r2SCAN meta-GGA run on bixbyite In₂O₃ (Ia3̄, #206), Va_{In}-N_{O} pair, charge +2, on the In site with 6 O at 2.13 to 2.23 Å, atom: In with 5 O at 2.07 to 2.17 Å, 2.3 Å from the defect finished: In Bader charge q (ground state) = 1.86 e, change in In Bader charge relative to the perfect crystal = -0.07 e
r2SCAN meta-GGA run on ZnGaInO₄ (P2/m, #10), Fᵢ-Mg_{Zn} pair, -1 charge state, Ga and Zn arranged in ordered rows finished: In Bader charge (one atom, 3.1 Å from the defect center) = 1.93 e, In Bader charge (one atom, 3.2 Å from the defect center) = 1.93 e, Ga Bader charge (one atom, 3.2 Å from the defect center) = 1.93 e, In Bader charge (one atom, 3.9 Å from the defect center) = 1.94 e, mean Bader charge on 2 O atoms at 4.4 Å from the defect centre = -1.31 e, O Bader charge (one atom, 5.5 Å from the defect center) = -1.31 e